[DFT-r2SCAN] CsO(010) surface in Immm, 9.5 Å film: surface energy = 0.21 J/m2
[DFT-PBE] SSe₄Zn₅(112̄0) surface in R3m, 8.0 Å film: surface energy = 0.31 J/m2
[DFT-PBEsol] HfO₄Zr(100) surface in P2₁, 10.1 Å film: surface energy = 1.70 J/m2
[optB86b-vdW] rock-salt NZr(001) surface, 11.4 Å film (remark: doubtful: it includes the strain energy of another functional's geometry): surface energy = 1.78 J/m2
[EAM (force field)] α-Fe(001) surface, 15.6 Å film: surface energy = 2.46 J/m2; vs expt.: Fe (δ, Im-3m): mean surface energy 1.91 J/m² (at melting point, in argon, zero creep)
[DFT-PBE] Li₂Na₂SeTe(112̄0) surface in R3m, 4.7 Å film (remark: doubtful: it includes the strain energy of another functional's geometry): surface energy = 0.25 J/m2
[DFT-PBEsol] IrO₂(100) surface in P4₂/mnm, 9.0 Å film: surface energy = 2.29 J/m2
[DFT-PBEsol] Al₃As₃GaSb(010) surface in Cm, 10.2 Å film (remark: doubtful: it includes the strain energy of another functional's geometry): surface energy = 0.71 J/m2
[DFT-PBEsol] BiCuOSe(100) surface in P4/nmm, 7.9 Å film (remark: doubtful: it includes the strain energy of another functional's geometry): surface energy = 0.69 J/m2
[PET-OMat-S (machine-learned potential)] K₄NiPt(112̄0) surface in R3̄m, 10.7 Å film: surface energy = 0.20 J/m2
[DFT-PBEsol] Ni₂Pd(112̄0) surface in P3̄m1, 5.2 Å film: surface energy = 2.21 J/m2
[DFT-r2SCAN] α-cristobalite O₂Si(001) surface, 8.8 Å film (remark: doubtful: it includes the strain energy of another functional's geometry): surface energy = 2.18 J/m2; vs expt.: O2Si (phase not stated): mean surface energy 0.2577 J/m² (powder, filler surface in air, sum of dispersion and polar components, gravimetric wetting measurement)
[revPBE] C₂NbTa(112̄0) surface in P6̄m2, 5.6 Å film (remark: doubtful: it includes the strain energy of another functional's geometry): surface energy = 1.89 J/m2
[rigid-ion Morse (force field)] columbite-type O₂Sn(100) surface, 4.7 Å film: surface energy = 2.62 J/m2
[SevenNet-0 (machine-learned potential)] KLaO₆Ti₂(100) surface in I4̄2m, 11.1 Å film: surface energy = 0.72 J/m2
[DFT-PBE] CdZnSSe in P3m1, (11-20) surface, 4.0 Å film (remark: doubtful: it includes the strain energy of another functional's geometry): surface energy = 0.24 J/m2
[PET-OMat-S (machine-learned potential)] PtNiAl2 in Pmn21, (100) surface, 4.1 Å film: surface energy = 1.59 J/m2
[DFT-PBEsol] AlCuMn₂(110) surface in Pmmm, 4.3 Å film: surface energy = 1.88 J/m2
[r²SCAN+D3(BJ)] Ga2AlAs3 in Imm2, (010) surface, 18.1 Å film (remark: doubtful: it includes the strain energy of another functional's geometry): surface energy = 0.85 J/m2
[DFT-PBEsol] HfMoSi(010) surface in Pnma, 5.2 Å film: surface energy = 2.89 J/m2
[DFT-PBE] Ge₂Si₄W₃(010) surface in Fmm2, 6.9 Å film: surface energy = 1.85 J/m2
[MACE-MPA-0 (machine-learned potential)] ullmannite NiSSb(001) surface, 8.9 Å film: surface energy = 0.53 J/m2
[DFT-r2SCAN] MgF2 in Pa-3, (001) surface, 4.9 Å film: surface energy = 0.92 J/m2
[PET-OMat-S (machine-learned potential)] GeSi₃Ta₂(010) surface in Amm2, 4.6 Å film: surface energy = 1.62 J/m2